β-Si3N4 (0001) slab with 6.0 surface NH2 and 6.0 surface NH per square nanometer, etch step (*N)Si(OH)3 + H2O(g) + NH3(g) → *NH + NH3(g) + Si(OH)4(g) (H2O breaking the last Si-N back bond, with NH3 as the proton's relay; once the site has reacted with 2 H2O), cell area 1.50 nm² by r2SCAN+rVV10 (remark: not checked against measurements) => ΔE_rxn (separated reactants → separated products) -0.10 eV
aqueous Ga-O scission with HF2⁻ as the etching species (Ga(OH)F(H2O)-OGa(OH)2(H2O) cluster for Ga2O3), 1 M etchant, 3 more waters treated explicitly, bond from the metal to the incoming group forms first by ωB97M-V/SMD//B3LYP-D4 (remark: this method missed its lab check; includes the metal's uptake of water; the metal may hold too few waters; forms with a further bridge, which can be much lower, were left out) => G_rel of the product complex (25 °C, reference: infinitely separated reactants) -45.4 kJ/mol
ligand-exchange intermediate for CoCl2(g) + Al(C2H5)3(g) → Co(C2H5)Cl(g) + Al(C2H5)2Cl(g), quartet, with both the old and the new bonds by ωB97M-V//ωB97X-D3(BJ) (remark: not checked against measurements) => H_rel (298 K, separated reactants as zero) -133.2 kJ/mol
bare rutile GeO2(110), ordered monolayer of the phosphonic acid C18H39O3P (R-PO(OH)2 → RPO3H* + H*, R = octadecyl, H* on a surface anion), 3.74 × 10¹⁴ molecules/cm², 2 per cell by rev-vdW-DF2 (remark: this kind of calculation missed its lab check; sensitive to the slab's thickness; protons moved, so the layer isn't quite the equation's product) => monolayer height, measured from the uncoated surface's highest atom to the molecules' highest atom with H omitted 16.8 Å
F-substituted rutile GeO2 (P42/mnm) ([F] = 1.5×10²¹ cm⁻³, 2.08% of O sites), neutral dopants arranged periodically, fixed undoped r2SCAN cell, without spin-orbit interaction by TASK on r2SCAN geometries (remark: not checked against measurements) => dopant-induced VB edge shift (host-core reference) -0.063 eV, spectral weight retained by the valence band edge 98 %, proportion of the VBM wavefunction residing on F 0.2 %, host-core-aligned shift of the conduction band minimum (CBM) with doping -0.137 eV, unfolded spectral weight of the conduction band minimum 99 %, atom-projected weight of F at the conduction band edge E_C 0.5 %
tantalum boride TaB2 in P6/mmm, Ta-site Nb by r²SCAN (remark: not checked against measurements; the ideal crystal is unstable in this method) => solution energy of Nb relative to bulk Nb and bulk Ta -0.27 eV
Hf at the CSL interface of Cu(111) with two graphene layers, one solute atom in 0.66 nm², cells matched 12:13 at the surfaces, in-plane twist 16.1°, graphene strains -1.5% and -1.5% by r2SCAN+rVV10 (remark: the same calculation in r2SCAN missed its lab check; an idealized interface, with no sites tried inside the graphene) => Rice-Wang cohesion enhancement per segregant atom on the graphene fracture face (negative values indicate embrittlement) 5.57 eV, solute-induced change in the work of separation per unit area (solute on the graphene fracture surface) 1.36 J/m²
the aqueous oxidation of the Ga-P bond of Ga(OH)2(H2O)-PH2 (a cluster model of GaP) by H2O2, 1 further explicit water, etchant at 1 mol/L, multistep oxidation by ωB97M-V/C-PCM//B3LYP-D4 (remark: this method missed its lab check; B3LYP-D4 and ωB97M-V disagree, so the saddle may be misplaced; probably too high, as this functional overestimates saddles with a long O-O bond; the metal has fewer neighbors than in many solids, so may react far more easily than its film; the metal may hold too few waters; ωB97M-V's barriers on metals are below measured ones) => Gibbs energy of activation at 25 °C taken as the largest increase from the reactants or any preceding minimum 90.8 kJ/mol, log10 of the reaction rate per bond in 1/s from the Eyring equation at 25 °C with 1 M etchant -3.1
bare C54-TiSi2(001), surface Ti atom (bonded to 6 Si, and to C of the adsorbate; 0.1 Å above the adsorbate-free surface's top heavy atom) beside reacted Mo(CO)6 (split into C6MoO5 (on Si and Ti) and O (on Si and Ti)), coverage 0.64 per nm² by r2SCAN ΔSCF on r2SCAN+rVV10 geometries (remark: its lab check passed, but had no case like this; the thin slab distorts; the surface is metastable, as it has a lower form; its calibration, in a metal, may not carry over; other products may be lower) => Ti 2p3/2 core-level binding energy (CLBE, Fermi-level reference, aligned to one measured peak) 454.06 eV
reaction Al(acac)Cl2* → Al(acac)Cl* + Cl* on Al/Cu-terminated η2-CuAl(001) (axes b < c < a), acac: acetylacetonate by harmonic transition-state theory on rev-vdW-DF2 (remark: this method missed its lab check on barriers; the saddle has no imaginary mode on a rigid slab) => log10 of the forward rate coefficient in s⁻¹ at 200 °C 12.1, log10 of the forward rate coefficient in s⁻¹ at 300 °C 12.2, log10 of the forward rate coefficient in s⁻¹ at 400 °C 12.2, log10 k_b (s⁻¹ per site, unit coverages) at 300 °C 9.4, reactive sticking coefficient at 300 °C (log10) 0.0
diamond cubic Si, Y substitutional, net charge -1, off-centre Y in the optimised geometry by r2SCAN + T-matrix (remark: not checked against measurements; rough, as an atom is too loosely held to be harmonic) => f_res,min from the phonon scattering phase shifts, sharp or broad resonance 1.1 THz
indium gallium zinc oxide InGaZnO4 in P2/m, pair made of a native O interstitial and Ga-site Al, cation-ordered structure, total magnetic moment 0 μB for q = +2 and 1 μB for q = +1 by HSE (remark: one vibration describes it poorly; from an extrapolated curve; such values missed their lab check) => Huang-Rhys parameter for charge state +2, from the relaxed geometry of charge state +1 50, Huang-Rhys parameter for charge state +1, from the relaxed geometry of charge state +2 140
MgO in Fm-3m, Ti on Mg's site next to a vacancy of O, charge 0, spin 1, about C4v symmetry, nucleus: Ti with 5 O at 2.14 to 2.27 Å, part of the defect and with the most spin by DD-PBE0 on HSE06 geometries (remark: transition-metal guests' couplings missed their lab check; the orbital term is left out, and may be large) => ⁴⁷Ti anisotropic hyperfine coupling b (A∥ = a + 2b) -7.50 MHz
clean hexagonal La2O3(0001), O atom (bonded to Ru) of intact adsorbed RuO4, adsorbed at a surface density of 0.83 × 10¹⁴ per cm² by r2SCAN ΔSCF on r2SCAN+rVV10 geometries (remark: not checked against measurements) => initial-state component of the O 1s binding energy shift with respect to O bound to Ru in gaseous RuO4 -1.20 eV
Si2Cl6* → SiCl2SiCl3* + Cl* elementary reaction on Si-terminated IrSi ((011) facet, axes b < a < c) with an Ir precoverage of 19.1 per nm², A = 1.57 nm² by harmonic transition-state theory on r2SCAN+rVV10//rev-vdW-DF2 (remark: the same calculation in rev-vdW-DF2 missed its lab check on clean surfaces' barriers; the surface itself rearranges; the saddle is mainly another motion than the bond's breaking; may be too fast, as any rise to the separated fragments isn't counted) => log10 of the forward rate coefficient in s⁻¹ at 200 °C 11.1, log10 of the forward rate coefficient in s⁻¹ at 300 °C 11.3, log10 of the forward rate coefficient in s⁻¹ at 400 °C 11.4, reactive sticking coefficient at 300 °C (log10) 0.0
CH3CHI adsorbed on CH2CHCHCH2-precovered Ru(0001) with 2.0 CH2CHCHCH2 per nm², A = 1.02 nm² by r2SCAN+rVV10//rev-vdW-DF2 (remark: the same calculation in rev-vdW-DF2 missed its lab check on clean surfaces; an adsorbed state may be short-lived) => formation energy (gas-phase references: CH4, HI, H2) 2.17 eV, shift in adsorption energy vs. the clean surface (positive if weaker) 0.24 eV
bare a-Al2O3, C atom (in C2H5O; bonded to 3 H and C) of reacted EtOH (split into C2H5O (on Al) and H (on O)), adsorbed at a surface density of 0.90 × 10¹⁴ per cm² by r2SCAN ΔSCF on r2SCAN+rVV10 geometries (remark: one small patch, and a learned potential made the glass; other products may be lower) => C 1s core-level binding energy (CLBE, from the surface's pre-adsorption vacuum level, aligned to one measured peak) 289.94 eV
the aqueous equilibrium [Ti(C2O4)2(OH)2]²⁻ + C2H2O4 ⇌ [Ti(C2O4)3]²⁻ + 2 H2O, ligand, in any protonation state: oxalate by ωB97M-V/SMD//B3LYP-D4 with 12 explicit outer waters (remark: not checked against measurements, and ωB97M-V/SMD's mean absolute error on binding constants is 2.5 log units) => decimal logarithm of the equilibrium constant K at 25 °C 0.2, standard reaction Gibbs energy at 25 °C -1.1 kJ/mol
reaction Ni(tmeda)Cl2(g) + 4/21 O3(g) → Ni(s) + 6/7 tmeda(g) + 2/7 HCN(g) + 4/7 CO(g) + 2 HCl(g), tmeda: tetramethylethylenediamine by CCSD(T) with measured sublimation enthalpies => ΔH_rxn(298 K) 0.94 eV
Mn-decorated Σ3(110) twist GB in bcc-Mo, on Mo sites, solute coverage 4.75 atoms/nm² by DFT-LDA => μ(Mn solute) 2.00 μB
bixbyite In2O3 in Ia-3, In-site Tc, charge +2, spin 1, on the In site with 6 O at a mean 2.19 Å, about C2 symmetry, nucleus: In with 6 O at 2.12 to 2.36 Å, 3.87 Å from the atom with the most spin, mean of 2 alike by DD-PBE0 on HSE06 geometries (remark: the isotropic part lacks core polarization) => ¹¹⁵In isotropic hyperfine constant 10.3 MHz, anisotropic ¹¹⁵In hyperfine interaction constant b (A∥ = a + 2b) 1.00 MHz
SiO2 on the polar planes of Al0.25Ga0.75N, Ga dangling bond (backed by three N) with added F (charge 0; 0.2 Å into the Al0.25Ga0.75N from the interface at the metal face (0001) of Al0.25Ga0.75N; nearest its centre are F at 1.0 Å, Ga at 1.0 Å and N at 2.0 Å) in a stack by PBEsol on HSE06 geometries (remark: atoms' shifts narrowly missed their lab check; one small model of the interface) => change in initial-state O 1s binding energy caused by the defect at one atom 2.9 Å from its centre -0.14 eV, change in initial-state N 1s binding energy caused by the defect at one atom 3.0 Å from its centre -0.37 eV, change in initial-state O 1s binding energy caused by the defect at one atom 3.3 Å from its centre -0.09 eV, change in initial-state Ga 2p binding energy caused by the defect at one atom 3.3 Å from its centre -0.06 eV, change in initial-state Ga 2p binding energy caused by the defect at one atom 3.4 Å from its centre 0.02 eV, change in initial-state O 1s binding energy caused by the defect at one atom 3.5 Å from its centre -0.15 eV
solid Cr(C6H7N)(CO)3 (C6H7N has SMILES Nc1ccccc1), molecular crystal, space group P-1, 2 formula units per primitive cell by rev-vdW-DF2 (remark: this method missed its lab check on differences between like compounds; this functional's sublimation energies depend on the pseudopotentials) => electronic energy change on sublimation (no vibrational terms) 124.4 kJ/mol, enthalpy change on sublimation at 298 K 118.2 kJ/mol, cohesive energy of the crystal relative to unrelaxed molecules 133.5 kJ/mol, ΔE_relax (isolated molecule, crystal geometry → optimized geometry) -9.0 kJ/mol
gallium aluminum arsenide Ga7AlAs8 in F-43m, Ga-site W, ordered alloy, Wyckoff position 4a, coordinated by 4 As at an average distance of 2.46 Å by r2SCAN with HSE06 band edges (remark: such peaks were too low in GaN) => vertical emission energy for radiative hole capture by the 0 state 0.89 eV
amorphous indium-gallium oxide (1:2 In:Ga), O atom (neighbours Ga at 1.90 Å (which has 5 O), Ga at 1.91 Å (5 O), In at 2.15 Å (5 O)), undefected host, quenched structure no. 5, broadening width 1 eV, energies corrected to reproduce the experimental peak in ZnO by r2SCAN with half a core hole (remark: not checked against measurements; a learned potential made the glass) => O K-edge absorption cross section at the 1st of 3 peaks 1.06 Mb, X-ray absorption cross-section σ at the 2nd of 3 O K-edge peaks 0.73 Mb, photoabsorption cross-section σ at the 3rd of 3 O K-edge peaks 1.03 Mb
reaction MoH2Cp2* → MoH2(cyclo[CCHCHCHCH])(Cp)* + H* on Si-terminated tetragonal MoSi2(112) precovered with 19.4 Mo per nm², A = 1.65 nm² by optB88-vdW//rev-vdW-DF2 (remark: the same calculation in rev-vdW-DF2 missed its lab check on clean surfaces' barriers; an adsorbate's ring lies on the surface, and has nearly left its metal; an adsorbed state may be short-lived) => activation energy from the adsorbed reactant 0.57 eV
amorphous gallium-zinc oxide (2:1 Ga:Zn), H atom (of a hydroxyl; nearest O at 0.990 and 1.78 Å; its O has Ga at 1.92 Å (which has 4 O), Ga at 1.94 Å (5 O)) at interstitial H (charge +1; as a hydroxyl; nearest metals Ga at 2.4 Å, Ga at 2.4 Å, Ga at 2.6 Å, Ga at 2.9 Å and Ga at 2.9 Å) by r²SCAN (remark: such values missed their lab check, which had only other elements; a learned potential made the glass; includes a lasting rearrangement of the glass) => NQCC C_Q for ²H 0.217 MHz, quadrupole asymmetry parameter η 0.10
second reaction intermediate of aqueous-phase cleavage of Si(OSiH3)2(OH)-OH, a SiO2 cluster model, at the Si-O bond by H3PO4 accompanied by H3O⁺, 3 further explicit waters, etchant at 1 mol/L, its parts already together, associative path; at this point: adduct by B3LYP-D4/C-PCM => r(Si–O_leaving) 2.036 Å
MnSn(CO)5Cl3(cr), molecular solid, P21/c, 8 f.u. per primitive cell by rev-vdW-DF2 (remark: this method missed its lab check on differences between like compounds; melting and decomposition are ignored; this method overstates metal-organics' vapor pressures, on average over tenfold; a very soft mode may overstate the entropy and pressure; this functional's sublimation energies depend on the pseudopotentials) => log10 VP (Pa, 25 °C) 0.1, log10 VP (Pa, 75 °C) 2.4, log10 VP (Pa, 125 °C) 4.2, sublimation temperature at 1 Torr vapor pressure 341 K
interstitial O in amorphous Ga-Zn oxide (Ga:Zn = 1:1), at a site where it rests at charge 0 as a peroxide ion, with O bonded to Zn at 1.96 Å, Zn at 2.07 Å, and O bonded to Zn at 2.03 Å, Zn at 2.16 Å, Zn at 2.19 Å, Zn at 2.42 Å by HSE06 (relaxed in HSE06) (remark: a learned potential made the glass; not checked against measurements, and a related check on crystals missed; one site in one model; may include the glass's own relaxation; a lower form of another sort isn't counted) => effective U parameter (correlation energy) -0.81 eV
zincblende GaAs in F-43m, pair made of antisite Ga on the As sublattice and antisite As on the Ga sublattice, charge -1, spin 1/2, about C3v symmetry, nucleus: Ga with 4 As at 2.45 to 2.46 Å, 9.32 Å from the atom with the most spin by DD-PBE0 on HSE06 geometries (remark: this charge is never the stable one) => net spin within the atom's Voronoi cell 0.002 electrons
the aqueous oxidation of the Si-Ge bond of Si(OH)3-Ge(GeH3)3 (a cluster model of SiGe) by HO2⁻, 3 further explicit waters, etchant at 1 mol/L, multistep oxidation by ωB97M-V/SMD//B3LYP-D4 (remark: this method missed its lab check; a structure keeps a stray imaginary mode) => ΔG(separated reactants → reactant complex) at 25 °C -20.3 kJ/mol